Calculations on cubic perovskite potassium niobate with PBEsol yield an energy per atom referenced to the R3m structure of 4.01 meV/atom.
With PBE, we obtain for tetragonal barium titanate in P4mm, #99 (remark: doubtful: it includes the strain energy of another functional's geometry) an energy per atom referenced to the R3m structure of 2.56 meV/atom.
With PBE, we obtain for zinc-blende silicon carbide (remark: doubtful: it includes the strain energy of another functional's geometry) an energy per atom referenced to the R3m structure of 0.64 meV/atom.
Calculations on Mg₃ZnO₄ in R3̄m, #166 with MACE-MPA-0+D3(BJ) (machine-learned potential) yield an energy per atom referenced to the R3m structure of -63.99 meV/atom.
Calculations on SiSn in P6₃mc, #186 with LDA+SOC (remark: doubtful: it includes the strain energy of another functional's geometry) yield an energy per atom referenced to the R3m structure of -21.95 meV/atom.
With PBEsol, we obtain for SrTiO3 in Amm2 an energy per atom referenced to the R3m structure of 0.02 meV/atom.
Calculations on CdZnS₂ in P4̄m2, #115 with Stillinger-Weber (force field) yield an energy per atom referenced to the R3m structure of -6.84 meV/atom.
With RPBE, we obtain for indium monotelluride in C2/m, #12 (remark: doubtful: it includes the strain energy of another functional's geometry) an energy per atom referenced to the R3m structure of 79.23 meV/atom.
With PW91, we obtain for cubic germanium telluride in Fm3̄m, #225 an energy per atom referenced to the R3m structure of 21.44 meV/atom.
Calculations on MgZnO₂ in P3m1, #156 with PBE+D3 yield an energy per atom referenced to the R3m structure of -14.26 meV/atom.
With MACE-MPA-0 (machine-learned potential), we obtain for boron nitride in Fm3̄m, #225 (remark: doubtful: it includes the strain energy of another functional's geometry) an energy per atom referenced to the R3m structure of 1827 meV/atom.
Calculations on MgCdTe₂ in P4̄m2, #115 with r2SCAN+rVV10 yield an energy per atom referenced to the R3m structure of 0.56 meV/atom.
Calculations on ReTe2 in P63/mmc with PBE (remark: doubtful: it includes the strain energy of another functional's geometry) yield an energy per atom referenced to the R3m structure of 0.13 meV/atom.
Calculations on silver indium telluride in P4/mmm, #123 with PET-MAD-S 1.6 (machine-learned potential) yield an energy per atom referenced to the R3m structure of 88.55 meV/atom.
With LDA (VWN), we obtain for germanium selenide in P6₃/mmc, #194 (remark: doubtful: it includes the strain energy of another functional's geometry) an energy per atom referenced to the R3m structure of 83.67 meV/atom.